At the SCAN+rVV10 level, GdScO₂ in R3̄m, #166 (P = 12 GPa) shows a volume of 16 Å³/atom.

At the PET-OMAD-S (machine-learned potential) level, beta-SrCN2 in R-3m shows a bulk modulus of 60 GPa.

According to PET-OMat-S (machine-learned potential), Ta₂CuRuNi₂Ga₂ in C222, #21 has a shear modulus (Hill average) of 38.33 GPa, a Young's modulus (Hill average) of 107.7 GPa, a Poisson's ratio (Hill average) of 0.405, a longitudinal speed of sound in a polycrystal of 4.544 km/s, a transverse speed of sound in a polycrystal of 1.820 km/s and an elastic Debye temperature of 254.3 K.

According to SG4, MgPtCuIn in F-43m has a formation energy of -0.4 eV/atom.

According to HSE, CaMgSeS in Amm2, #38 has a highest zone-centre vibration of the computed cell of 354.4 cm⁻¹.

According to PET-OMAD-S+D3(BJ) (machine-learned potential), CuAlTe2 in Pm (remark: doubtful) has a bulk modulus of 41 GPa.

According to PET-OMAD-S+D3(BJ) (machine-learned potential), SrRuCdH6 in Cm has a shear modulus (Hill average) of 31.69 GPa, a Young's modulus (Hill average) of 79.73 GPa, a Poisson's ratio (Hill average) of 0.258, a longitudinal speed of sound in a polycrystal of 4.144 km/s, a transverse speed of sound in a polycrystal of 2.366 km/s and an elastic Debye temperature of 363.2 K.

According to HSE, Pb₄SnS₃Te₂ in Imm2, #44 (remark: doubtful: the cells may differ in a second way, such as a distortion that only some of them made, so their differences needn't come from the stated change) has a calculated band gap of 0.7 eV.

At the DFT-LDA level, ordered CsK₀.₅Rb₀.₅PtC₂ in Cm, #8 (remark: doubtful: it includes the strain energy of another functional's geometry) shows an energy of mixing from CsRbPtC2 and CsKPtC2 in the P3m1 structure of -0.168 meV/atom.

At the GGA-PBEsol level, SrPd₂Sn₂ in I4/mmm, #139 shows a resistivity times mean free path, ρλ (along c) of 12.76 10⁻¹⁶ Ω m².

At the r²SCAN+rVV10 level, MnC2N2SeS in Cm (remark: not the ground state) shows a formation energy of -0.1 eV/atom.

According to TASK, BaMg₂SeS₂ in Immm, #71 has a hole mass (harmonic mean over directions) of 0.548 m_e.

According to GGA-PBEsol, GePb₂Te₃ in P3̄m1, #164 (remark: doubtful) has a mean electron effective mass of 0.11 m_e.

At the GGA-PBEsol level, MgPb₄Se₂Te₃ in R3m, #160 (remark: without LO-TO splitting) shows a highest zone-center phonon frequency of 257 cm-1.

According to BLYP, Sc₃CoNi₂ in P4/mmm, #123 has a formation energy of -0.5 eV/atom.

At the r²SCAN+rVV10+SOC level, Mg₂LuZn₄ in I4/mmm, #139 shows a density of states within about 0.2 eV of the Fermi level of 0.302 states/eV per atom.